DFT results

r²SCAN+rVV10 predicts that CuOHF (P2₁/c, #14) has a maximum local moment m_max of 0.71 μ_B, a saturation magnetisation μ_0M_s of 0.00 T and an energy gain of the FM state over the most stable alternative spin configuration of -2 meV per magnetic atom. GGA-PBE predicts that NiTi(BO3)2 (R-3) has a maximum local moment m_max of 1.57 μ_B, a saturation magnetisation μ_0M_s of 0.00 T and an energy gain of the FM state over the most stable alternative spin configuration of -9 meV per magnetic atom. r2SCAN meta-GGA gives HgPtPd₄Gd₂ (P4/mmm, #123) a maximum local moment m_max of 7.03 μ_B, a saturation magnetisation μ_0M_s of 0.00 T, a Fermi-level spin polarization magnitude of 25 % and an energy gain of the FM state over the most stable alternative spin configuration of -5 meV per magnetic atom. As measured, NiMn2O4 (spinel, Fd-3m) has a saturation moment per atom of 0.25 μB. PBE+U gives NiMn2O4 (Imma) a maximum local moment m_max of 3.94 μ_B, a saturation magnetisation μ_0M_s of 0.90 T and an energy gain of the FM state over the most stable alternative spin configuration of -38 meV per magnetic atom. GGA-PBE gives NiTlCl₃ (P6₃/mmc, #194) a maximum local moment m_max of 1.45 μ_B, a saturation magnetisation μ_0M_s of 0.00 T and an energy gain of the FM state over the most stable alternative spin configuration of -11 meV per magnetic atom. r²SCAN+U+rVV10 predicts that TiMnI₄ (P2/m, #10) (remark: the magnetic order is undecided) has a maximum local moment m_max of 4.61 μ_B, a saturation magnetisation μ_0M_s of 0.00 T and an energy gain of the FM state over the most stable alternative spin configuration of -4 meV per magnetic atom. r²SCAN+U+rVV10 gives MnGdSrO₄ (I4mm, #107) (remark: the magnetic order is undecided) a maximum local moment m_max of 6.84 μ_B, a saturation magnetisation μ_0M_s of 0.00 T, a Fermi-level spin polarization magnitude of 0.0 % and an energy gain of the FM state over the most stable alternative spin configuration of -1 meV per magnetic atom. r2SCAN meta-GGA predicts that Co₂MnH₃ (I4₁/amd, #141) has a maximum local moment m_max of 2.86 μ_B, a saturation magnetisation μ_0M_s of 1.75 T, a Fermi-level spin polarization magnitude of 21 % and an energy gain of the FM state over the most stable alternative spin configuration of 52 meV per magnetic atom. r²SCAN+U predicts that ReTiRa₂O₆ (Cmm2, #35) has a maximum local moment m_max of 1.18 μ_B, a saturation magnetisation μ_0M_s of 0.00 T and an energy gain of the FM state over the most stable alternative spin configuration of -373.7 meV per magnetic atom. r²SCAN+U predicts that FeCuLaBaO₅ (P4mm, #99) has a maximum local moment m_max of 3.68 μ_B, a saturation magnetisation μ_0M_s of 0.00 T and an energy gain of the FM state over the most stable alternative spin configuration of -118 meV per magnetic atom. r2SCAN meta-GGA gives RhNa₅O₄ (C2/m, #12) a maximum local moment m_max of 1.12 μ_B, a saturation magnetisation μ_0M_s of 0.00 T and an energy gain of the FM state over the most stable alternative spin configuration of -4 meV per magnetic atom. r²SCAN+U+rVV10 predicts that VReBr6 (P42/m) has a maximum local moment m_max of 2.38 μ_B, a saturation magnetisation μ_0M_s of 0.00 T and an energy gain of the FM state over the most stable alternative spin configuration of -200 meV per magnetic atom. GGA-PBE predicts that Cd₆Pd₂Gd (R3̄, #148) has a maximum local moment m_max of 6.96 μ_B, a saturation magnetisation μ_0M_s of 0.44 T, a Fermi-level spin polarization magnitude of 7 % and an energy gain of the FM state over the most stable alternative spin configuration of 5 meV per magnetic atom. r²SCAN+U predicts that Fe₂Li₅O₈ (P2, #3) has a maximum local moment m_max of 2.51 μ_B, a saturation magnetisation μ_0M_s of 0.00 T and an energy gain of the FM state over the most stable alternative spin configuration of -18.8 meV per magnetic atom. r²SCAN+U gives CrCu₂F₉ (C2/c, #15) a maximum local moment m_max of 2.18 μ_B, a saturation magnetisation μ_0M_s of 0.00 T and an energy gain of the FM state over the most stable alternative spin configuration of -144 meV per magnetic atom. r²SCAN+U gives Ni₂Li₅F₁₂ (P312, #149) a maximum local moment m_max of 2.24 μ_B and a saturation magnetisation μ_0M_s of 0.20 T.